Simulation summary

[DFT (r2SCAN)] amorphous In-Ga oxide (In:Ga = 2:1), In atom (bonded to 7 O; 3.20 Å from the defect) at interstitial H (charge +1; as a hydroxyl; nearest metals In at 2.3 Å, In at 2.6 Å, In at 2.7 Å, In at 2.7 Å and Ga at 3.0 Å) (remark: such values missed their lab check, which had only other elements; a learned potential made the glass): quadrupole coupling C_Q of ¹¹⁵In = -165 MHz, field-gradient asymmetry η = 0.81